With GGA-PBEsol, we obtain for V_Zn^0 in In2LaMgZn in #119 (25-atom cell) a D(E) averaged from about 0.4 eV below to about 0.4 eV above EF of 0.477 states/eV per atom.

With BEEF-vdW, we obtain for In_Zr^0 (site 1 of 2) in InZr3 in #139 (36-atom cell) a D(E) averaged from about 0.4 eV below to about 0.4 eV above EF of 0.982 states/eV per atom.

Calculations on Ga_Au in AuPtRhTi in #119 (1 in 8) with HSE yield a D(E) averaged from about 0.4 eV below to about 0.4 eV above EF of 0.350 states/eV per atom.

With SCAN+rVV10, we obtain for Ga_Co (6-fold site) in Co7Ge6Ti4 in #229 (1 in 14) a D(E) averaged from about 0.4 eV below to about 0.4 eV above EF of 0.849 states/eV per atom.